Task: estimate the LDA result for TiIrCoGe (I-4m2, no. 119) (+2% [001] uniaxial strain).
Answer: calculated band-gap energy 0.00 eV

Q: What does GGA-PBEsol give for Cd2Hg3Zn3S8 (P3m1)?
A: The calculated band-gap energy is 0.29 eV.

Q: What does HISS give for Sc2Se2Te (Immm)?
A: The calculated band-gap energy is 1.90 eV.

Q: What does CAM-B3LYP give for YO2 (C2/m, no. 12)?
A: The calculated band-gap energy is 9.27 eV.

Task: estimate the GGA-PBEsol result for Cd2AlBiO6 (R3, no. 146).
Answer: calculated band-gap energy 0.35 eV

Task: estimate the HISS result for HfSn2S3Se3 (R3) (on the lattice of TiSn2S3Se3).
Answer: calculated band-gap energy 1.39 eV

Q: What does SG4 give for In3Se2S2 (C2/m, no. 12) (under biaxial strain of -3% in the (001) plane)?
A: The calculated band-gap energy is 0.00 eV.

Q: What does PBEsol+D3 give for Sr2CaO3 (P-3m1) (-0.5% biaxial strain in the (0001) plane)?
A: The calculated band-gap energy is 3.30 eV.